First-principles data

TiN(111)/orthorhombic Hf0.5Zr0.5O2/TiN(111) heterostructure with one Zr atom replaced by Ti, 2.8 Å from the outermost electrode plane at interface 1, site bonded to 6 O, 6.3×10¹³ cm⁻²; r2SCAN (remark: one site in one model; includes another atom's leaving its site; far spins add noise; not checked against measurements); formation energy at the electrode's Fermi level (against hcp Ti and hcp Zr): 0.49 eV
a-In–Ga–Zn–O with cation ratio In:Ga:Zn = 4:1:1, H atom (of a hydroxyl; nearest O at 1.002 and 1.52 Å; its O has In at 2.16 Å (which has 6 O), Zn at 2.21 Å (5 O), In at 2.40 Å (5 O)) at interstitial H (charge -1; as a hydroxyl; nearest metals In at 2.6 Å, In at 2.6 Å, Zn at 2.7 Å, In at 2.8 Å and In at 2.8 Å); r2SCAN (remark: such values missed their lab check, which had only other elements; a learned potential made the glass; metals trap two of the electrons, and in HSE06 such forms are almost never as stable as charge +1); quadrupole coupling C_Q of ²H: 0.179 MHz; field-gradient asymmetry η: 0.05
CH3CH2CH2* -> CH3CHCH2* + H* on IrSi(011) with Si termination, in the b < a < c setting; rev-vdW-DF2 (remark: not checked against measurements); reaction energy (each species adsorbed separately): 0.40 eV
pristine W(110), reaction Ru(tmm)(CO)3 → Ru(tmm)(CO)2* + CO* (Ru(tmm)(CO)3 = tricarbonyl(trimethylenemethane)ruthenium) at a full inhibitor layer of trimethoxy(propyl)silane (bound by Si(nPr)(OMe)3 → SiC5H13O2* + CH2O* + ½ H2; 2.0 per nm²), 1.48 nm² supercell; r2SCAN+rVV10 (remark: other bonds change too; the inhibitors move aside, over an unknown barrier); Bader charge of the reacting Ru atom at the transition state: 0.80 e; Bader charge of the reacting C atom at the transition state: -0.07 e
β-Si3N4, P interstitial defect; HSE06; distance from the P atom to its nearest neighbour, N (charge +2): 1.91 Å; distance from the P atom to its nearest neighbour, N (charge +1): 1.88 Å; distance from the P atom to its nearest neighbour, N (charge 0): 1.90 Å; distance from the P atom to its nearest neighbour, N (charge -1): 1.99 Å; distance from the P atom to its nearest neighbour, Si (charge -3): 2.27 Å
hydroxylated m-ZrO2(-111) with 4.5 bridging OH/nm², reaction O-H* + Ru(EtCp)2 → O-Ru(EtCp)* + EtCpH (Ru(EtCp)2 = bis(ethylcyclopentadienyl)ruthenium) at a full inhibitor layer of acetylacetone (enol) (bound by Hacac + OH* → C5H7O2* + H2O; 3.0 per nm²), 1.33 nm² supercell, gas pressure 10 Pa; transition-state theory on rev-vdW-DF2//r2SCAN+rVV10 (remark: not checked against measurements; from a constrained structure, not a true saddle; the final products' energy is unknown; with estimated vibrations); log10 of the net rate per site in s⁻¹, ignoring competing reactions (150 °C): -61.1; log10 of the net rate per site in s⁻¹, ignoring competing reactions (250 °C): -49.8; log10 of the net rate per site in s⁻¹, ignoring competing reactions (350 °C): -42.1
a-In–Ga–Zn–O with cation ratio In:Ga:Zn = 5:1:6, O atom (bonded to 2 In and 2 Zn at 1.95 to 2.40 Å), pristine, quenched model 1; r2SCAN with semicore states (remark: such values missed their lab check; a learned potential made the glass); quadrupole coupling C_Q of ¹⁷O: 4.18 MHz
reaction Mo((CH3)3CNH)((CH3)3CN)(NH)* → Mo((CH3)3CNH2)((CH3)3CN)N* on Mo/N-terminated β-Mo2N(001); harmonic transition-state theory on optB88-vdW//rev-vdW-DF2 (remark: the same calculation in rev-vdW-DF2 missed its lab check on barriers); log10 of the forward rate constant in s⁻¹ (200 °C): -8.0; log10 of the forward rate constant in s⁻¹ (300 °C): -4.3; log10 of the forward rate constant in s⁻¹ (400 °C): -1.7; log10 of the backward rate constant in s⁻¹ (300 °C): 1.7
amorphous Ga-Zn mixed oxide with a molar Ga-to-Zn ratio of 1:5, O atom (bonded to 4 Zn; 3.02 Å from the defect) at interstitial H (charge -1; as H on metal; nearest metals Zn at 1.6 Å, Zn at 1.7 Å, Zn at 2.2 Å, Zn at 2.8 Å and Zn at 3.2 Å); HSE06 on r2SCAN geometries (remark: such values missed their lab check; a learned potential made the glass; usually not the lowest form at this charge; includes a lasting rearrangement of the glass); quadrupole coupling C_Q of ¹⁷O: 4.09 MHz
t-Hf0.5Zr0.5O2:Co (P42/nmc) with 6.25% Co on the cation sublattice and 3.12% charge-compensating V_O on the O sublattice, zero stress, one Hf15Zr15Co2O62 special quasirandom structure (SQS); LDA (remark: not checked against measurements; the gap is narrow, which makes responses unsure); mean optical permittivity: 5.44
amorphous InGaZnO4 of low density (5.24 g/cm³), Zn atom (bonded to 4 O; to 5 O without the defect; 2.29 Å from the defect) at an O vacancy (charge 0; the missing O was bonded to 2 In and 2 Zn; nearest metals In at 1.5 Å, Zn at 2.3 Å, In at 2.3 Å, Zn at 3.3 Å and Ga at 3.4 Å); r2SCAN (remark: not checked against measurements; a learned potential made the glass; with the core hole its sign may differ); initial-state Zn 1s binding-energy shift (relative to its element's mean in the defect-free film): 0.61 eV; initial-state Zn 1s binding-energy shift (relative to the same atom without the defect): 0.57 eV
oxygen interstitial in a TiN(111)/amorphous HfO2/TiN(111) sandwich with 5.2 additional oxygen atoms per nm², within the electrode, d = 2.5 Å from interface 1, 8.6×10¹³ cm^-2; LAK (remark: one site in one model; only metastable here); Bader charge of the O atom: -1.23 e
amorphous HfO2 with 6.7 OH/nm², reaction OH* + aniline → NHPh* + H2O, 1.19 nm² supercell; r2SCAN+rVV10 (remark: not checked against measurements; one patch of a glass that a learned potential made); reaction energy (from the separated reactants to the adsorbed products): -0.35 eV; reaction energy (from the separated reactants to the separated products): 0.28 eV; desorption energy of the gaseous product: 0.63 eV
gaseous Ru(C6H6)(chd), name: (benzene)(1,3-cyclohexadiene)ruthenium; ωB97M-V without VV10//ωB97X-D3(BJ); dipole moment: 2.11 D
the gas-phase dissociation Rh(EtCp)(C2H4)⁺ → Rh(C2H4) + EtCp⁺; ωB97M-V//ωB97X-D3(BJ) (remark: not checked against measurements; a ground state's spin is unsure); dissociation energy at 0 K: 4.65 eV
Ti3AlC(001)/m-HfO2(001)/Ti3AlC(001) MIM structure, O atom (bonded to 1 Ti at 1.90 Å and 2 Hf at 2.02 to 2.04 Å; 1.8 Å into the monoclinic HfO2(001) from the electrode's outer plane) in a stack; r2SCAN (remark: one small model of the interface; the stack's own moments are left out); Bader charge of O (ground state): -1.37 e; gain of electrons on the atom with a core hole (in the bands within about 1 eV of the Fermi level): -0.01